Simulation summary

formula & case & method & remark & Ti 2p3/2 BE (vs. EF, one-point calibration to experiment) [eV] \\
\hline
bare TiN(100) surface & surface Ti atom (bonded to 5 N, and to Cl of the adsorbate; 0.1 Å above the adsorbate-free surface's top heavy atom) beside the adsorbed product of the step HfCl4 → HfCl3* + Cl*, surface concentration Γ = 0.86 nm⁻² & r2SCAN ΔSCF on r2SCAN+rVV10 geometries & its lab check passed, but had no case like this; the program warned about the relaxation's electronic state; its calibration, in a metal, may not carry over; the product may have lower forms & 455.26 \\
pristine C54 TiSi2(001) & surface Ti atom (bonded to 2 H and 8 Si, and to C of the adsorbate; level with the adsorbate-free surface's top heavy atom) beside reacted Sn(NMe2)4 (split into C2H6NSn (on Si and Ti), 2 × C2H6N (on Ti) and C2H6N (on Si)), surface concentration Γ = 0.64 nm⁻² & r2SCAN ΔSCF on r2SCAN+rVV10 geometries & its lab check passed, but had no case like this; the thin slab distorts; the surface is metastable, as it has a lower form; its calibration, in a metal, may not carry over; other products may be lower & 453.86 \\